First-principles data

ScIn2GaN4 (space group R3m) / hybrid DFT (HSE06) / computed minimum direct band gap: 2.473 eV
BaAg2Pb2 (space group I4/mmm) / DFT (r2SCAN) / computed E_gap: 0.00 eV
TaNbN2 (space group Fmmm) / DFT (r2SCAN) (remark: doubtful: the cell and its end members may not have kept one structure) / mixing enthalpy with respect to Pm-3m NbN and Pm-3m TaN: -5.684 meV per atom
Zr4AuAg (space group P4/mmm) / DFT (LDA) / density of states N(E) averaged over approximately EF ± 0.2 eV: 0.617 states/eV per atom
LaGaOSeS (space group P21/m) / DFT (r2SCAN) / me*: 0.83 mₑ
Fe7Ga (space group I4/mmm), +3% isotropic strain within the (110) plane / AM05 / magnetic moment: 2.09 μB per atom
HfCu4Al3 (space group P4/mmm) / DFT (r2SCAN) / density of states N(E) averaged over approximately EF ± 0.2 eV: 0.269 states/eV per atom
Co3CuAl2 (space group P4mm), under biaxial strain of +3% in the (001) plane, other dimensions fixed / PBEsol+SOC / density of states N(E) averaged over approximately EF ± 0.2 eV: 0.761 states/eV per atom / largest on-site spin moment: 1.420 μB / maximum on-site orbital magnetic moment (absolute value): 0.056 μB